| Compound | Space group | System | Theory | Remark | Result |
|---|---|---|---|---|---|
| CdHgC4N4S4 | P1 | neutral N vacancy, 28-atom cell | DFT-r2SCAN | - | net spin moment of the cell 1 μB; largest spin moment on one atom 0.279 μB |
| trigonal WMo₃SSe₇ | #156 | neutral vacant Se site (Vac_Se) (site 2 of 7), pure-element reservoirs, 36-atom supercell | DFT-PBEsol | doubtful: it includes the strain energy of another functional's geometry | formation energy 3.09 eV |
| In₃GaSe₃S | - | Zn-for-Ga substitution (Zn_Ga) in a sheet, site fraction 1/4 | DFT-PBEsol | doubtful | ionization energy 5.68 eV |
| Sc7As2Te2 | Imm2 | neutral Sc vacancy (5-fold site), 33-atom cell, from the pure elements | DFT (LDA) | doubtful: it includes the strain energy of another functional's geometry | formation energy 1.74 eV |